DFT results

With DFT (r2SCAN), we obtain for La4CuN [Pmmn, #59] a density of states at the Fermi energy of 0.88 per eV per atom. Calculations on Sr2CaPt2 [P4/mbm, #127] with DFT (r2SCAN) yield an interband imaginary permittivity ε″ at 3 eV of 7.8 and an interband imaginary permittivity ε″ at 5 eV of 5.5. Calculations on In12GaBi3 [P4/mmm, #123] with DFT (r2SCAN) yield an unscreened free-electron (Drude) plasma energy of 6.48 eV, a smallest eigenvalue of the unscreened plasma frequency tensor of 6.38 eV, an energy of the lowest-lying plasmon of 11.19 eV, a localized surface plasmon resonance quality factor −ε_1/ε_2 at 633 nm of 1.4, a solar-weighted absorptance of an optically thick sample of 15 % and a T_lum (film thickness 10 nm) of 13 %. Calculations on Pt2Bi3 [R-3c, #167] with r2SCAN+rVV10 yield a G of 19.8 GPa, an E-modulus of 55.3 GPa, a Poisson coefficient of 0.40, a mass per unit volume of 13.2 g/cm3, a bulk modulus B of 86.4 GPa and a universal elastic anisotropy index of 0.43. With DFT (r2SCAN), we obtain for Hf7As2P2 [Imm2] a calculated band gap with SOC of 0.00 eV. With hybrid DFT (HSE06), we obtain for TbDy2YN4 [P2/m, #10] (remark: 4f levels left out) a calculated smallest valence-to-conduction band separation at the same k-point of 0.89 eV. Calculations on C16H12CoN2O6 [P21/c, #14] with r2SCAN+rVV10 yield a ratio of bulk to shear moduli (K/G) of 2.52, a longitudinal acoustic velocity of 4.50 km/s, a shear sound velocity of 2.29 km/s, a mean sound speed of 2.57 km/s, a T_D of 357 K and a minimum phonon thermal conductivity of 1.1 W/(m·K). Calculations on LaCoAsO6 [C2] with hybrid DFT (HSE06) yield a maximum absolute site-projected moment within Co spheres of 0.92 μ_B. Calculations on Y4CSe [P2/m, #10] with DFT (r2SCAN) yield an electron occupation of the 4d subshell per yttrium atom of 2.0, an occupied Y 4d band centre relative to E_F of -1.98 eV, an electron occupation of the 2p subshell per carbon atom of 3.4, an occupied C 2p band centre relative to E_F of -2.35 eV, an electron occupation of the 4p subshell per selenium atom of 4.5 and an occupied Se 4p band centre relative to E_F of -4.81 eV. Calculations on C8H22N8NiO10 [P-1] with r2SCAN+rVV10 shifted to the HSE06 gap yield a direct absorption edge (α = 1 μm⁻¹) of 6.90 eV, a calculated optical absorption onset relative to E_g of 0.83 eV, a direct absorption edge (α = 10 μm⁻¹) of 7.36 eV, an α_direct at λ = 589 nm of 0.00 per μm and an ideal solar cell efficiency η (thickness L = 0.5 μm, direct absorption) of 0.0 %. With DFT (r2SCAN), we obtain for Y2Ag2SeS3 [Cm] an electron effective mass of 0.48 m0. With DFT (r2SCAN), we obtain for PrPdIn [P-62m, #189] an average interband ε₂ between 800 and 2500 nm of 29. Calculations on Na2Sc2Bi2O [I4/mmm, #139] with DFT (r2SCAN) yield an average volume per atom of 23.4 Å^3/atom. Calculations on Sc6NiRu [I4/mmm, #139] with DFT (r2SCAN) yield an average volume per atom of 20.6 Å^3/atom. With DFT (r2SCAN), we obtain for BaSrCaMoO6 [F-43m, #216] a first-order pressure coefficient of the electronic gap of 11.9 meV/GPa, a calculated band gap volume deformation potential of -1.50 eV, a calculated direct band gap deformation potential ∂E_g,dir/∂ln V of -1.58 eV and a bulk modulus B of 126 GPa. Calculations on GePO3F [P21/c, #14] with r2SCAN+rVV10 yield a density of states effective mass of holes of 2.7 m0, an effective density of states at the valence band edge at 300 K of 1.1e+20 per cm³ and an energy separation between the two highest valence bands of 0.07 eV.